K4CaMn3F12 in Im-3m was studied in r²SCAN+U, where its formation energy equals -3.20 eV/atom. KCu2InCl6 in R-3 was studied in r²SCAN+rVV10, where its formation energy equals -1.27 eV/atom. Within DFT-r2SCAN, Ca2RhAu3Ga4 in P-4m2 is found to have a formation energy of -0.65 eV/atom. Cu8Fe2O5(PO4)4 in C2/m was studied in r²SCAN+U, where its formation energy equals -1.64 eV/atom. Within DFT-r2SCAN, La3Pd4Ga4 in Immm is found to have a formation energy of -0.88 eV/atom. La4CICl4 in C2/m was studied in r²SCAN+rVV10, where its formation energy equals -1.92 eV/atom. Within DFT-r2SCAN, Y2CoS in Cmcm is found to have a formation energy of -1.20 eV/atom. V2WO8 in Cm was studied in DFT-r2SCAN, where its formation energy equals -2.39 eV/atom. La10Al4Ge11 in C2/m was studied in DFT-r2SCAN, where its formation energy equals -0.79 eV/atom. Within DFT-r2SCAN, ordered Hf0.5Zr0.5Pd3 in P63/mmc is found to have a formation energy of -0.87 eV/atom. MgAgAl in Pnma was studied in DFT-r2SCAN, where its formation energy equals -0.13 eV/atom. C4H3N2O3PZn in P21/c was studied in r²SCAN+rVV10, where its formation energy equals -0.69 eV/atom. K3Bi3US8 in R-3m was studied in r²SCAN+rVV10, where its formation energy equals -1.11 eV/atom. Within DFT-r2SCAN, Pd6GaSn2 in P-62m is found to have a formation energy of -0.56 eV/atom. Cs3Ge9(NH3)2 in P21/c was studied in DFT-r2SCAN, where its formation energy equals -0.23 eV/atom. Within DFT-r2SCAN, Mg4Ir2InSn in P-6m2 is found to have a formation energy of -0.40 eV/atom. Within r²SCAN+U+rVV10, MnPuI6 in P-31m is found to have a formation energy of -0.98 eV/atom. Within DFT-r2SCAN, Ca8Rh2Au3 in Cmmm is found to have a formation energy of -0.53 eV/atom. Within DFT-r2SCAN, Mg4Ag3In in P4/mmm is found to have a formation energy of -0.18 eV/atom. Within DFT-r2SCAN, Fe2NiPd in P4/mmm is found to have a formation energy of -0.09 eV/atom. La2IrAgGa in P21/m was studied in DFT-r2SCAN, where its formation energy equals -0.60 eV/atom. LaPd6Sb3 in P1 was studied in DFT-r2SCAN, where its formation energy equals -0.58 eV/atom. Within DFT-r2SCAN, CaPd in Cmcm is found to have a formation energy of -0.67 eV/atom. ScHfAl in I4mm was studied in DFT-r2SCAN, where its formation energy equals -0.29 eV/atom.